{"formula": "α-Ga2O3", "sg": "R-3c", "case": "Ti on Ga's site, with the pure elements as reservoirs", "xc": "r2SCAN with HSE06 band edges", "remark": "not checked against measurements", "E_form (E_F at midgap) [eV]": -4.16, "preferred defect charge q with the electron chemical potential at mid-gap [e]": 1}
{"formula": "GeSi3", "sg": "P-4m2, No. 115", "case": "Cu substitutional on Ge, an ordered alloy, with the pure elements as reservoirs", "xc": "HSE06", "remark": "not checked against measurements", "E_form (E_F at midgap) [eV]": 2.54, "preferred defect charge q with the electron chemical potential at mid-gap [e]": -1, "defect formation energy at the valence band maximum (q = 0) [eV]": 2.59, "defect formation energy at the valence band maximum (q = -1) [eV]": 3.00, "defect formation energy at the valence band maximum (q = -2) [eV]": 3.83}
{"formula": "GeAsSe", "sg": "Pnna, No. 52", "case": "I substitutional on Se, with the pure elements as reservoirs", "xc": "r2SCAN+rVV10 with HSE06 band edges", "remark": "not checked against measurements", "E_form (E_F at midgap) [eV]": 1.02, "preferred defect charge q with the electron chemical potential at mid-gap [e]": 1}
{"formula": "rhombohedral LiNbO3", "sg": "R3c, No. 161", "case": "Sn substitutional on Nb, with the pure elements as reservoirs", "xc": "r2SCAN with HSE06 band edges", "remark": "not checked against measurements", "E_form (E_F at midgap) [eV]": 5.01, "preferred defect charge q with the electron chemical potential at mid-gap [e]": -1}
{"formula": "Al7BN8", "sg": "Cm, No. 8", "case": "Mo substitutional on Al, an ordered alloy, on the 4b site with 4 N neighbours at a mean 1.90 Å, with the pure elements as reservoirs", "xc": "HSE06", "remark": "a hybrid suits this metal reservoir poorly; not checked against measurements", "E_form (E_F at midgap) [eV]": 4.19, "preferred defect charge q with the electron chemical potential at mid-gap [e]": 1, "defect formation energy at the valence band maximum (q = +3) [eV]": -1.98, "defect formation energy at the valence band maximum (q = +2) [eV]": -0.47, "defect formation energy at the valence band maximum (q = +1) [eV]": 1.66, "defect formation energy at the valence band maximum (q = 0) [eV]": 4.92}
{"formula": "MgAl2O4 spinel", "sg": "Fd-3m, No. 227", "case": "La substitutional on Mg, with the pure elements as reservoirs", "xc": "rev-vdW-DF2 with HSE06 band edges", "remark": "not checked against measurements", "E_form (E_F at midgap) [eV]": 1.15, "preferred defect charge q with the electron chemical potential at mid-gap [e]": 1}
{"formula": "3R-InSe", "case": "H substitutional on Se, on the 3a site with 3 In neighbours at a mean 2.65 Å, with the pure elements as reservoirs", "xc": "HSE06", "remark": "not checked against measurements", "E_form (E_F at midgap) [eV]": 2.75, "preferred defect charge q with the electron chemical potential at mid-gap [e]": 1, "defect formation energy at the valence band maximum (q = +1) [eV]": 2.17, "defect formation energy at the valence band maximum (q = -1) [eV]": 3.67}
{"formula": "zircon (ZrSiO4)", "case": "Au substitutional on Si, with the pure elements as reservoirs", "xc": "rev-vdW-DF2 with HSE06 band edges", "remark": "not converged with the cell's size; not checked against measurements", "E_form (E_F at midgap) [eV]": 11.24, "preferred defect charge q with the electron chemical potential at mid-gap [e]": -1}